Calculated properties

crystal & symmetry & functional & E$_{form}$ [eV/atom] \\
\hline
Zr$_2$Nb$_2$CN$_3$ & P4mm & r2SCAN & -1.41 \\
Cu$_2$MgZrO$_4$ & C2/m & r2SCAN & -2.27 \\
TlCu3In6SiTe13 & R3 & r²SCAN+rVV10 & -0.31 \\
TlCu$_3$O$_2$ & I4/mmm & r²SCAN+U & -0.59 \\
Lu$_2$Sc$_2$C$_3$ & I2$_1$3 & r2SCAN & -0.56 \\
Cs$_2$ZnSnTe$_4$ & C2/c & r²SCAN+rVV10 & -0.81 \\
ZrRhSn & P$\bar{6}$2c & r2SCAN & -0.84 \\
NpWO$_6$ & P4/nmm & r²SCAN+U & -2.59 \\
Ge$_4$Te$_5$ & P$\bar{3}$m1 & r2SCAN & -0.03 \\
Li$_5$Ag$_4$Sb$_3$ & P31m & r2SCAN & -0.41 \\
Ru7IrO16 & Immm & r2SCAN & -1.17 \\
KSmO$_2$ & R$\bar{3}$m & r²SCAN+rVV10 & -2.96 \\
YIn$_2$N$_3$ & Cmc2$_1$ & r2SCAN & -0.64 \\
MgHfTaN$_3$ & P$\bar{6}$m2 & r2SCAN & -1.50 \\
In3SbTe2 & Immm & r²SCAN+rVV10 & -0.32 \\
MgZr$_3$ & Pm$\bar{3}$m & r2SCAN & 0.04 \\
K2NaNi3H9 & R-3m & r2SCAN & -0.22 \\
RbZnCl$_3$ & Cmcm & r2SCAN & -1.73 \\
Mg(OH)Br & P$\bar{3}$m1 & r²SCAN+rVV10 & -1.71 \\
orthorhombic CdHgBaSb₂ & Pnma & HSE06+D3 & -0.59 \\
ScInS$_2$ & P6$_3$/mmc & HSE06 & -1.46 \\
MnFeNi6 & Fm-3m & r2SCAN & -0.18 \\
Pt2TiO6 & Pbcn & r2SCAN & -1.49 \\
Sc$_5$SiSe$_4$ & I4/m & r2SCAN & -1.67 \\